(101) surface of α-cristobalite SiO<sub>2</sub> with 4.9 Q³ silanols/nm², band of the Hf-O stretch of O bonded to Hf and O (mixed with the bend of OH bonded to Hf and Si; 2 modes per cell) at the reacting site after the step O-HfCl3* + H2O2 → O-HfCl2(OOH)* + HCl (earlier: HfCl4 binds at O-H and loses Cl as HCl), in-plane cell area of 1.6 nm²
functional: HSE06-D3(BJ)
remark: such values missed their lab check in r2SCAN+rVV10; the product may have lower forms; less sure, as it couples to atoms that were held
intensity-weighted harmonic frequency ΣI_iω_i/ΣI_i: 502 cm-1

aminated m-HfO<sub>2</sub>(001) surface with bridging NH<sub>2</sub> and bridging OH coverages of 3.8 and 3.8 nm⁻², respectively, C atom (in C5HF6O2; bonded to H and 2 C) of reacted hexafluoroacetylacetone (enol) (split into C5HF6O2 (on Hf) and H (on O)), adsorption density 0.95 nm⁻²
functional: r²SCAN ΔSCF on r²SCAN+rVV10 geometries
remark: its lab check passed, but had no case like this; the surface is metastable, as it has a lower form; other products may be lower
binding energy E<sub>b</sub> of the carbon 1s level with respect to the vacuum level of the surface without adsorbates (calibrated to one measured line): 289.25 eV

hexagonal GaN, Mo in an interstitial position, charge +3, spin 3/2, about Cs symmetry, nucleus: Ga with 4 N at 1.93 to 2.00 Å, 3.68 Å from the atom with the most spin, mean of 2 alike
functional: HSE06 hybrid DFT
⁶⁹Ga quadrupolar coupling constant C<sub>Q</sub>: 15.7 MHz
asymmetry parameter of the electric-field-gradient (EFG) tensor: 0.27
N↑ − N↓ in the atom's Voronoi cell: 0.009 electrons
l = 0 projected spin population in the atom's PAW sphere: 0.003 electrons
N<sub>p</sub>↑ − N<sub>p</sub>↓ in the atom's PAW sphere: 0.005 electrons
d-orbital spin population in the atom's PAW sphere: 0.002 electrons

bare Au(111), ordered monolayer of the carboxylic acid C7H6O2 (R-COOH → RCOO* + ½ H2, R = phenyl), 3.43 molecules per nm², 1 per cell
functional: r²SCAN+rVV10 on rev-vdW-DF2 geometries
remark: not checked against measurements; without the herringbone reconstruction
SAM formation energy per molecule vs the unfunctionalized surface and gas-phase precursor (negative if exothermic): -0.02 eV
work function of the bare surface: 5.28 eV

wurtzite AlN (space group P63mc), W on Al's site, net spin 2 μB at charge +1 and 3 μB at charge 0
functional: r²SCAN + one-dimensional multiphonon theory with HSE06 coupling
remark: the spin is unsure; the carrier changes its orbital on the way; from an extrapolated curve; other routes probably dominate; such values missed their lab check badly, and real capture can be far faster
direct MPE electron capture cross section at 300 K (initial charge +1): 8.7e-15 cm²

H⁺ release in aqueous medium ([In(C<sub>10</sub>H<sub>13</sub>N<sub>2</sub>O<sub>8</sub>)(H<sub>2</sub>O)] + H<sub>2</sub>O ⇄ [In(C<sub>10</sub>H<sub>12</sub>N<sub>2</sub>O<sub>8</sub>)(H<sub>2</sub>O)<sub>2</sub>]⁻ + H⁺), ligand, in any protonation state: ethylenediaminetetraacetate
functional: ωB97M-V/SMD//B3LYP-D4 with 12 explicit outer waters
remark: this method missed its lab check; the method's mean absolute error on like measurements is 1.6 log units
pKa value at 25 °C: 1.7
ΔG°_rxn(25 °C): 9.8 kJ/mol

Si<sub>3</sub>N<sub>4</sub>(0001) (β phase, OH: 6.0 nm⁻², NH: 6.0 nm⁻²), F atom (bonded to Mo; one of 5 alike) of intact adsorbed MoF6, adsorption density 0.67 nm⁻²
functional: r²SCAN+rVV10
remark: the surface is metastable, as it has a lower form; a bond of the surface opens
fluorine–molybdenum bond length: 1.89 Å
Δz above the uppermost heavy atom of the adsorbate-free surface: 2.1 Å